DFT results

formula & space group & case & experiment & theory & result \\
\hline
orthorhombic strontium thorate & #62 & - & - & HSE06 & calculated band gap 5.49 eV \\
orthorhombic gadolinium oxynitrate & #39 & - & - & HSE06 & calculated least direct gap 4.82 eV; calculated band gap with spin-orbit coupling 4.70 eV \\
monoclinic Ca$_{15}$CdGe$_{16}$O$_{48}$ & #8 & - & - & r²SCANh & calculated band gap 3.81 eV \\
orthorhombic BaCoSi$_{2}$ & #63 & - & - & r2SCAN & largest atomic moment 1.36 μB; magnetisation 0.00 T; size of the spin polarisation at Fermi level 0.00 %; lead of parallel spins over the best other order -36 meV per magnetic atom \\
LN-type zinc metastannate & - & - & band gap = 3.4 eV & r2SCAN & calculated least direct gap 2.00 eV \\
orthorhombic NaAlP$_{2}$S$_{6}$ & #43 & - & - & r2SCAN & formation energy -0.78 eV/atom \\
monoclinic GdRuO$_{4}$ & #15 & - & - & r2SCAN & volume 12.3 Å³/atom \\
ScGaO3 & C2/m & - & - & r2SCAN & formation energy -2.97 eV/atom \\
orthorhombic Dy$_{5}$Cd & #65 & - & - & r2SCAN & volume 29.1 Å³/atom \\
orthorhombic ordered SnTe$_{0.25}$S$_{0.75}$ & #31 & - & - & HSE06 & calculated least direct gap 0.80 eV; calculated band gap with spin-orbit coupling 0.62 eV \\
monoclinic ordered GeTe$_{0.2}$Se$_{0.8}$(3 1 $\bar{2}$) surface & #12 & - & - & r²SCAN+rVV10 & ionization energy 4.60 eV \\
tetragonal Cu$_{2}$BeGeS$_{4}$ & #121 & neutral sulfur-site vacancy, S-rich conditions & - & r2SCAN & formation energy 2.29 eV \\